Computed values

With LDA, we obtain for Lu/Nb co-substituted HfO₂ (monoclinic, P21/c) with cation fractions of 12.5% and 12.5%, respectively (no applied stress, one SQS realization with cell contents Hf₂₄Lu₄Nb₄O₆₄) (remark: not checked against measurements) a shortest edge of the pseudocubic cell of 5.051 Å, a middle edge of the pseudocubic cell of 5.152 Å and a longest edge of the pseudocubic cell of 5.211 Å.

With r2SCAN+rVV10, we obtain for antipolar orthorhombic Pbca ZrO₂ (on a (111) polar-phase template at -1% epitaxial strain, each phase in its own minimum-energy orientation) (remark: not checked against measurements) a shortest edge of the pseudocubic cell of 5.023 Å, a middle edge of the pseudocubic cell of 5.066 Å and a longest edge of the pseudocubic cell of 5.243 Å.

Calculations on Hf₀.₅Zr₀.₅O₂ (polar orthorhombic Pca2₁) doped with Al on 6.25% of the cation sublattice and charge-balanced by vacancies on 1.56% of O sites (in-plane cell vectors of the polar phase's (001) plane scaled by +3% biaxial strain, own orientation of lowest energy, one special quasi-random Hf₁₅Zr₁₅Al₂O₆₃ cell) with GGA-PBEsol (remark: not checked against measurements) yield a shortest edge of the pseudocubic cell of 4.927 Å, a middle edge of the pseudocubic cell of 5.165 Å and a longest edge of the pseudocubic cell of 5.387 Å.

With GGA-PBEsol, we obtain for P42/nmc-phase Hf₀.₅Zr₀.₅O₂ whose cation sites are 3.12% Mg and whose O sites are 1.56% vacant, the vacancies compensating the dopant (in-plane cell vectors of the polar phase's (001) plane scaled by -2% biaxial strain, own orientation of lowest energy, one special quasi-random Zr₁₆Hf₁₅MgO₆₃ cell) (remark: not checked against measurements) a shortest edge of the pseudocubic cell of 4.932 Å, a middle edge of the pseudocubic cell of 5.129 Å and a longest edge of the pseudocubic cell of 5.180 Å.

With HSE, we obtain for monoclinic (P21/c) ZrO2 with Y on 12.5% of the cation sites and compensating vacancies on 3.12% of the O sites, with the dopants filling adjacent cation planes in turn, normal to the polar phase's a axis (variable-cell relaxation to zero stress, Zr₂₈Y₄O₆₂ supercell) (remark: not checked against measurements) a shortest edge of the pseudocubic cell of 5.196 Å, a middle edge of the pseudocubic cell of 5.211 Å and a longest edge of the pseudocubic cell of 5.353 Å.

With GGA-PBEsol, we obtain for Ga-doped monoclinic ZrO₂ (P21/c) with Ga on 12.5% of cation sites and charge-compensating vacancies on 3.12% of O sites (no applied stress, one SQS realization with cell contents Zr₂₈Ga₄O₆₂) (remark: not checked against measurements) a shortest edge of the pseudocubic cell of 5.076 Å, a middle edge of the pseudocubic cell of 5.187 Å and a longest edge of the pseudocubic cell of 5.253 Å.

With GGA-PBEsol, we obtain for antipolar o-Hf₀.₅Zr₀.₅O₂ (Pbca) with 18.8% Al cation substitution compensated by 4.69% vacancies on the O sublattice (no applied stress, one SQS realization with cell contents Hf₁₃Zr₁₃Al₆O₆₁) (remark: not checked against measurements) a shortest edge of the pseudocubic cell of 4.992 Å, a middle edge of the pseudocubic cell of 5.011 Å and a longest edge of the pseudocubic cell of 5.140 Å.

Calculations on antipolar o-ZrO₂ (Pbca) with 3.12% Ni cation substitution compensated by 1.56% vacancies on the O sublattice (no applied stress, one SQS realization with cell contents Zr₃₁NiO₆₃) with LDA (remark: not checked against measurements) yield a shortest edge of the pseudocubic cell of 4.982 Å, a middle edge of the pseudocubic cell of 5.041 Å and a longest edge of the pseudocubic cell of 5.203 Å.